Ti2W3CuC4 (P-6m2) was studied in DFT (r2SCAN), where its density equals 11.32 g/cm³, its cohesive energy equals 7.12 eV/atom and its states at Fermi level equals 0.597 per eV per atom.
Within r²SCAN+rVV10, AgSrAs (P63/mmc, #194) is found to have a formation energy of -0.92 eV per atom.
Within DFT-PBE, a surface made up of H3C–Si–S–Si–H dimer units is found to have a strain and crowding energy of 0.40 eV per dimer and an ionisation energy of 4.59 eV.
The (100) facet of PdLaSi3 (I4mm, #107) was studied in RPBE (remark: on (100), nearest to Si), where its energy of H2's fragments side by side in RPBE equals 0.25 eV.